At the rev-vdW-DF2 level, 5-atom Sn nanocluster on adsorbate-free beta-Si3N4(0001) (most stable cluster geometry obtained, surface reaction not included) (remark: the same calculation in r2SCAN+rVV10 missed its lab check; the program warned about an electronic state; the surface is metastable, as it has a lower form) shows a binding energy per atom relative to free atoms (positive = bound) of 4.36 eV.
According to rev-vdW-DF2, Sn 5-mer on clean Ge(100) reconstructed p(2×2) with buckled dimers (most stable cluster geometry obtained, surface reaction not included) (remark: the same calculation in r2SCAN+rVV10 missed its lab check; the program warned about an electronic state; the flat form isn't level) has a binding energy per atom relative to free atoms (positive = bound) of 3.40 eV.
At the rev-vdW-DF2 level, a supported Nb_4 cluster on a single layer of MoTe2 (most stable cluster geometry obtained, surface reaction not included) (remark: the same calculation in r2SCAN+rVV10 missed its lab check; the program warned about an electronic state) shows a binding energy per atom relative to free atoms (positive = bound) of 4.57 eV.
At the HSE06+D3(BJ)//r2SCAN+rVV10 level, Mg4 adsorbed on single-layer 1T-HfS2 (most stable cluster geometry obtained, surface reaction not included) (remark: the same calculation in r2SCAN+rVV10 missed its lab check) shows a binding energy per atom relative to free atoms (positive = bound) of 1.33 eV and a reaction energy for dissociation into adsorbed fragments of 2 and 2 atoms of 0.40 eV.
At the GGA-PBEsol level, a 2-atom Nb cluster on W(110), with half a layer of O in threefold hollows (2×1) (lowest form found, including any reaction with the surface) (remark: the same calculation in r2SCAN+rVV10 missed its lab check; it reacts with the surface, and a lower structure may well be missing; the program warned about an electronic state) shows a binding energy per atom relative to free atoms (positive = bound) of 7.44 eV.
According to GGA-PBEsol, Nb4 cluster adsorbed on graphene (most stable cluster geometry obtained, surface reaction not included) (remark: the same calculation in r2SCAN+rVV10 missed its lab check; the program warned about an electronic state) has a binding energy per atom relative to free atoms (positive = bound) of 4.71 eV.
At the HSE06+D3(BJ)//r2SCAN+rVV10 level, Sn_2/SiO2(101) (α-cristobalite, 2.4 OSiMe3 nm⁻², 2.4 OH nm⁻²) (most stable cluster geometry obtained, surface reaction not included) (remark: the same calculation in r2SCAN+rVV10 missed its lab check; may include a change of the surface itself; an atom lies within the surface) shows a binding energy per atom relative to free atoms (positive = bound) of 1.65 eV.
According to GGA-PBEsol, Sn6 adsorbed on single-layer 1T-PtSe2 (most stable cluster geometry obtained, surface reaction not included) (remark: the same calculation in r2SCAN+rVV10 missed its lab check; the program warned about an electronic state) has a binding energy per atom relative to free atoms (positive = bound) of 3.03 eV.